Computed values

* Sn3Mo2Si in Fmm2: r2SCAN D(E) averaged from about 0.2 eV below to about 0.2 eV above EF 0.378 states/eV per atom